| Crystal | Space group | Method | Result |
|---|---|---|---|
| triclinic C₁₀H₈N₂O₆V₂Zn | P1̄, triclinic | r2SCAN+rVV10 | hole mass (at 2° from b) 2.1 m_e; hole mass (at 2° from the normal to the bc plane) 32 m_e |
| orthorhombic Tl₄PbI₆ | Pbam, orthorhombic | r2SCAN+rVV10 | hole mass (along c) 0.55 m_e; hole mass (along b) 1.0 m_e; hole mass (along a) 1.5 m_e |
| B18H16S2 | P21/c | r2SCAN+rVV10 | hole mass (at 29° from the normal to the bc plane) 5.6 m_e; hole mass (along b) 9.1 m_e; hole mass (at 9° from [10−1]) 20 m_e |
| orthorhombic LiBaNpN₃ | Cmcm, orthorhombic | DFT (r2SCAN) | hole mass (along c) 1.8 m_e; hole mass (along a) 3.0 m_e; hole mass (along b) 4.9 m_e |
| tetragonal Cs₄HfS₄ | I4̄2m, tetragonal | r2SCAN+rVV10 | hole mass (in the ab plane) 4.4 m_e; hole mass (along c) 2.0 m_e |
| Li4Cu3FeO8 | R-3m | r2SCAN+U | hole mass (in the ab plane) 2.1 m_e |
| monoclinic CoO₂ | C2/m, monoclinic | r2SCAN+U+rVV10 | hole mass (at 2° from c) 1.6 m_e; hole mass (along b) 2.3 m_e; hole mass (at 2° from the normal to the bc plane) 2.5 m_e |
| triclinic Ba₅Zr₂N₆ | P1̄, triclinic | DFT (r2SCAN) | hole mass (at 18° from c) 3.8 m_e; hole mass (at 11° from the normal to the bc plane) 4.8 m_e; hole mass (at 21° from [011]) 18 m_e |
| Tl3La2DySe6 | C2/m | r2SCAN+rVV10 | hole mass (normal to the ab plane) 0.22 m_e; hole mass (along a) 0.47 m_e; hole mass (along b) 0.47 m_e |
| monoclinic BiSe₂ | C2/m, monoclinic | r2SCAN+rVV10 | hole mass (along b) 0.28 m_e; hole mass (at 16° from the normal to the ab plane) 0.32 m_e; hole mass (at 16° from a) 1.9 m_e |
| triclinic LiMn₂O₂(SO₄)₂ | P1, triclinic | r2SCAN+U | hole mass (at 11° from [10−1]) 2.0 m_e; hole mass (at 4° from [101]) 2.8 m_e; hole mass (normal to the ac plane) 42 m_e |
| orthorhombic Na₂TlIrF₈ | Cmmm, orthorhombic | DFT (r2SCAN) | hole mass (along a) 26 m_e |
| monoclinic C₈H₂₀Br₂N₂ | P2₁/c, monoclinic | r2SCAN+rVV10 | hole mass (along b) 2.0 m_e; hole mass (along [101]) 8.3 m_e; hole mass (at 26° from a) 34 m_e |
| rhombohedral Pb₃GeBr₈ | R3̄m, rhombohedral | r2SCAN+rVV10 | hole mass (in the ab plane) 1.2 m_e |
| orthorhombic GdBi₃V₄O₁₆ | C222, orthorhombic | DFT (r2SCAN) | hole mass (along a) 0.74 m_e; hole mass (along b) 4.4 m_e; hole mass (along c) 8.0 m_e |
| orthorhombic TlNiPaS₃ | Cmcm, orthorhombic | DFT (r2SCAN) | hole mass (along a) 1.4 m_e; hole mass (along c) 14 m_e; hole mass (along b) 42 m_e |